First-principles data

Within PBEsol, Al$_{2}$GaIn (No. 6) is found to have a DOS within ~0.4 eV of E$_{F}$ of 0.392 states/eV per atom.
Within PET-OMat-S+D3(BJ) (machine-learned potential), Hf$_{2}$S$_{6}$Zr (No. 12) is found to have a K$_{0}$ of 42 GPa.
Within PET-MAD-S 1.6 (machine-learned potential), Si4Ge2CSn (Pm) is found to have an E$_{f}$ of 0.28 eV/atom.
a (101)-oriented CuO surface (No. 131) (7.6 Å film) was studied in rev-vdW-DF2 (remark: doubtful: it includes the strain energy of another functional's geometry), where its surface energy γ equals 0.85 J/m².
a (010)-oriented wolframite-type MgO$_{4}$W surface (5.8 Å film) was studied in r2SCAN, where its valence band maximum below the vacuum level equals 7.45 eV.
A Fe-on-W substitution (site 2 of 4) in SeTe$_{7}$W$_{4}$ (No. 156) (1 in 12) was studied in optB88-vdW, where its total magnetic moment per cell equals 2 Bohr magnetons and its largest on-site spin moment equals 1.657 Bohr magnetons.
Within PBE, a (100)-oriented orthorhombic Cu$_{2}$GeSe$_{3}$ surface (4.0 Å film) is found to have a valence band maximum below the vacuum level of 4.38 eV.
Within r2SCAN, SiSn (No. 160) is found to have a DOS within ~0.4 eV of E$_{F}$ of 0.099 states/eV per atom.
Within PBE, a (001)-oriented InN$_{5}$Sc$_{4}$ surface (No. 87) (9.1 Å film) is found to have a mean nearest-neighbor separation of 2.206 Å, a z$_{max}$ − z$_{min}$ of the slab's atomic positions of 6.923 Å and a smallest interatomic separation of 2.176 Å.
Within PBE, a (100)-oriented beta-Li$_{2}$O$_{4}$S surface (8.1 Å film) is found to have a surface energy γ of 0.27 J/m².
TaSi3C4 (P3m1) was studied in r2SCAN, where its DOS within ~0.4 eV of E$_{F}$ equals 0.202 states/eV per atom.
Within PBE, a neutral missing Ti atom (6-fold site) in BaO$_{6}$SrTi$_{2}$ (No. 99) (30-atom cell) is found to have an average nearest-neighbor outward relaxation at the defect site of 0.196 Å and a max. displacement of host atoms of 0.394 Å.
Ge$_{2}$O$_{8}$SiSn (No. 2) was studied in PBEsol (remark: doubtful: it includes the strain energy of another functional's geometry), where its E$_{f}$ equals -1.95 eV/atom.
Mo substituting for Sb in BSbO4 (I41/amd) (12.5% Mo) was studied in PBEsol, where its total magnetic moment per cell equals 0.969 Bohr magnetons and its largest on-site spin moment equals 0.526 Bohr magnetons.
a (110)-oriented AgLi$_{2}$Pb surface (No. 216) (7.0 Å film) was studied in LDA, where its work function equals 4.13 eV.
A Sb-on-Mg substitution (site 1 of 2) in Mg$_{2}$N$_{4}$SiSn (No. 82) (1 in 8) was studied in AM05 (remark: doubtful), where its total magnetic moment per cell equals 0.001 Bohr magnetons and its largest on-site spin moment equals 0.001 Bohr magnetons.